DFT results

ωB97M-V//ωB97X-D3(BJ) run on gas-phase ion-pair formation e⁻ + Rh(Me-amd)(CO) → Rh(CO)⁺ + Me-amd⁻ + e⁻, Me-amd: N,N'-dimethylacetamidinato (remark: not checked against measurements; far from the other functionals) finished: minimum energy thermochemically required for the reaction at 0 K = 9.02 eV
B2GP-PLYP-D3(BJ)//ωB97X-D3(BJ) run on the gas-phase dissociative ionization e⁻ + FeCpEt(CO) → FeCpEt⁺ + CO + 2 e⁻ (remark: not checked against measurements; a ground state's spin is unsure; spin-contaminated; a structure keeps a stray imaginary mode) finished: minimum energy thermochemically required for the reaction at 0 K = 8.98 eV
PBE0-D3(BJ)//ωB97X-D3(BJ) run on the gas-phase dissociative ionization e⁻ + Fe(PF3)2 → Fe(PF3)⁺ + PF3 + 2 e⁻ (remark: not checked against measurements) finished: minimum energy thermochemically required for the reaction at 0 K = 7.62 eV
PBE0-D3(BJ)//ωB97X-D3(BJ) run on reaction YH₃(g) + e⁻ → YH₂(g) + H⁻(g) (remark: not checked against measurements) finished: minimum energy thermochemically required for the reaction at 0 K = 2.31 eV
ωB97M-V//ωB97X-D3(BJ) run on reaction Al(CF₃)₂(g) + e⁻ → Al(CF₃)⁺(g) + CF₃⁻(g) + e⁻ (remark: not checked against measurements) finished: minimum energy thermochemically required for the reaction at 0 K = 8.31 eV
B2GP-PLYP-D3(BJ)//ωB97X-D3(BJ) run on the gas-phase dissociative electron attachment e⁻ + W(OMe)2 → W(OMe)⁻ + OCH3 (remark: not checked against measurements; a ground state's spin is unsure) finished: minimum energy thermochemically required for the reaction at 0 K = 4.72 eV
PBE0-D3(BJ)//ωB97X-D3(BJ) run on gas-phase dissociative ionization e⁻ + InMe2Br → InMe2⁺ + Br + 2 e⁻ (remark: not checked against measurements) finished: minimum energy thermochemically required for the reaction at 0 K = 9.59 eV
PBE0-D3(BJ)//ωB97X-D3(BJ) run on the gas-phase dissociative ionization e⁻ + BHCl2 → BCl2 + H⁺ + 2 e⁻ (remark: not checked against measurements) finished: minimum energy thermochemically required for the reaction at 0 K = 17.91 eV
B2GP-PLYP-D3(BJ)//ωB97X-D3(BJ) run on the gas-phase dissociative electron attachment e⁻ + AlH2(NMe2) → AlH(NMe2) + H⁻ (remark: not checked against measurements) finished: minimum energy thermochemically required for the reaction at 0 K = 3.06 eV
B2GP-PLYP-D3(BJ)//ωB97X-D3(BJ) run on electron-induced cleavage of a free Co(CO)(NO)(N₂) molecule into neutral Co(NO)(N₂), the CO⁺ fragment ion and 2 outgoing electrons (remark: not checked against measurements) finished: minimum energy thermochemically required for the reaction at 0 K = 15.52 eV
r²SCAN-D4//ωB97X-D3(BJ) run on gas-phase dissociative electron attachment e⁻ + SeMeBr → SeBr⁻ + CH3 (remark: not checked against measurements) finished: minimum energy thermochemically required for the reaction at 0 K = 0.01 eV
B2GP-PLYP-D3(BJ)//ωB97X-D3(BJ) run on gas-phase electron-impact dissociative ionization TeBr + e⁻ → Br⁺ + Te + 2e⁻ (remark: not checked against measurements) finished: minimum energy thermochemically required for the reaction at 0 K = 13.85 eV
PBE0-D3(BJ)//ωB97X-D3(BJ) run on gas-phase DEA reaction ZrH₂ + e⁻ → ZrH⁻ + H (remark: not checked against measurements) finished: minimum energy thermochemically required for the reaction at 0 K = 2.25 eV
r²SCAN-D4//ωB97X-D3(BJ) run on gas-phase dissociative electron attachment e⁻ + Mo(MeCp)2 → Mo(MeCp) + MeCp⁻ (remark: not checked against measurements) finished: minimum energy thermochemically required for the reaction at 0 K = 3.65 eV
B2GP-PLYP-D3(BJ)//ωB97X-D3(BJ) run on reaction VO₂Cl(g) + e⁻ → VOCl(g) + O⁻(g) (remark: not checked against measurements) finished: minimum energy thermochemically required for the reaction at 0 K = 4.76 eV
PBE0-D3(BJ)//ωB97X-D3(BJ) run on gas-phase dissociative electron attachment e⁻ + InMe2I → InMe2 + I⁻ (remark: not checked against measurements) finished: minimum energy thermochemically required for the reaction at 0 K = 0.22 eV
B2GP-PLYP-D3(BJ)//ωB97X-D3(BJ) run on gas-phase dissociative ionization e⁻ + Co(CO)(NO)(CNMe) → Co(CO)(NO)⁺ + CNMe + 2 e⁻, CNMe: methyl isocyanide (remark: not checked against measurements) finished: minimum energy thermochemically required for the reaction at 0 K = 8.87 eV
PBE0-D3(BJ)//ωB97X-D3(BJ) run on gas-phase dissociative electron attachment e⁻ + HfEt(NMe2)2 → Hf(NMe2)2⁻ + C2H5 (remark: not checked against measurements) finished: minimum energy thermochemically required for the reaction at 0 K = 2.70 eV
ωB97M-V//ωB97X-D3(BJ) run on gas-phase dissociative ionization e⁻ + WCp(CO) → WCp⁺ + CO + 2 e⁻ (remark: not checked against measurements; a ground state's spin is unsure) finished: minimum energy thermochemically required for the reaction at 0 K = 8.51 eV
PBE0-D3(BJ)//ωB97X-D3(BJ) run on gas-phase DEA reaction RuI(CO)₄ + e⁻ → Ru(CO)₄⁻ + I (remark: not checked against measurements) finished: minimum energy thermochemically required for the reaction at 0 K = 0.08 eV
r²SCAN-D4//ωB97X-D3(BJ) run on formation of the H⁺/HOSO₃⁻ ion pair in electron collisions with free H₂SO₄ molecules, parent molecule: sulfuric acid (remark: not checked against measurements) finished: minimum energy thermochemically required for the reaction at 0 K = 13.50 eV
r²SCAN-D4//ωB97X-D3(BJ) run on the gas-phase dissociative electron attachment e⁻ + Ru(CO)4(CNMe) → Ru(CO)3(CNMe)⁻ + CO, CNMe: methyl isocyanide (remark: not checked against measurements) finished: minimum energy thermochemically required for the reaction at 0 K = -0.06 eV
PBE0-D3(BJ)//ωB97X-D3(BJ) run on gas-phase DEA reaction CuBr₂ + e⁻ → CuBr⁻ + Br (remark: not checked against measurements; the double hybrid and the other functionals disagree) finished: minimum energy thermochemically required for the reaction at 0 K = 0.91 eV
ωB97M-V//ωB97X-D3(BJ) run on dissociative electron ionisation of an isolated IrHF molecule into IrH⁺, atomic fluorine and 2 outgoing electrons (remark: not checked against measurements; a ground state's spin is unsure) finished: minimum energy thermochemically required for the reaction at 0 K = 12.80 eV
B2GP-PLYP-D3(BJ)//ωB97X-D3(BJ) run on gas-phase electron-impact dissociative ionization InS + e⁻ → S⁺ + In + 2e⁻ (remark: not checked against measurements) finished: minimum energy thermochemically required for the reaction at 0 K = 13.30 eV
CCSD(T)//ωB97X-D3(BJ) run on the gas-phase ion-pair formation e⁻ + GaH2(SMe) → GaH2⁺ + SMe⁻ + e⁻ (remark: not checked against measurements) finished: minimum energy thermochemically required for the reaction at 0 K = 8.78 eV
ωB97M-V//ωB97X-D3(BJ) run on gas-phase dipolar dissociation e⁻ + GeH₂(C₂H₄) → GeH₂⁻ + C₂H₄⁺ + e⁻ (remark: not checked against measurements) finished: minimum energy thermochemically required for the reaction at 0 K = 9.89 eV
ωB97M-V//ωB97X-D3(BJ) run on gas-phase dissociative ionization e⁻ + AlMe(SMe) → Al(SMe)⁺ + CH3 + 2 e⁻ (remark: not checked against measurements) finished: minimum energy thermochemically required for the reaction at 0 K = 9.84 eV
r²SCAN-D4//ωB97X-D3(BJ) run on reaction SO₂I₂(g) + e⁻ → SOI₂(g) + O⁻(g) (remark: not checked against measurements) finished: minimum energy thermochemically required for the reaction at 0 K = 2.58 eV
ωB97M-V//ωB97X-D3(BJ) run on gas-phase electron-impact dissociative ionization SnH₃(SH) + e⁻ → H⁺ + SnH₂(SH) + 2e⁻ (remark: not checked against measurements) finished: minimum energy thermochemically required for the reaction at 0 K = 16.55 eV
B2GP-PLYP-D3(BJ)//ωB97X-D3(BJ) run on gas-phase ion-pair formation e⁻ + SiMe2I → SiMeI⁺ + CH3⁻ + e⁻ (remark: not checked against measurements) finished: minimum energy thermochemically required for the reaction at 0 K = 10.62 eV
ωB97M-V//ωB97X-D3(BJ) run on dissociative electron ionisation of an isolated AlHCl molecule into AlH⁺, atomic chlorine and 2 outgoing electrons (remark: not checked against measurements) finished: minimum energy thermochemically required for the reaction at 0 K = 11.73 eV